DFT results

wurtzite AlP [P63mc] by PBEsol → mean atomic volume 20.4 Å³ per atom
MnSnN2 (manganese tin nitride) [#122] by LAK (remark: not the ground state) → near-Fermi-level density of states (DOS, window half-width ≈ 0.2 eV) 0.041 states/eV per atom, DOS spin polarization near EF 86.48 %, largest local spin magnetic moment μ_spin 4.392 μB
HgCsBrICl [#11] by PBEsol+D3(BJ) → harmonic average of the effective mass of holes over crystal directions 1.552 m_0
Rb4NaH5 (rubidium sodium hydride) [#166] by HSE06 → enthalpy of formation -0.15 eV atom⁻¹
BaCaS2 (barium calcium sulfide) [#166], on the lattice of SrCaS2 by SOGGA11-X → calculated smallest direct gap 5.216 eV
Hf4GaP (hafnium gallium phosphide) [#97] by SevenNet-0 (machine-learned potential) → minimum optical phonon frequency ω_min at the Γ point (imaginary modes negative) 68.30 cm^-1
intermetallic YZr2Ni [#99] by HISS+SOC → mean atomic volume 22.0 Å³ per atom
Pt6InGe (platinum indium germanide) [#123] by SevenNet-0 (machine-learned potential) → G_VRH 33.86 GPa, isotropic Young's modulus in the Voigt–Reuss–Hill (VRH) scheme 96.63 GPa, elastic constant C11 249.1 GPa, elastic constant C12 212.3 GPa, elastic constant C13 201.9 GPa, elastic constant C33 252.7 GPa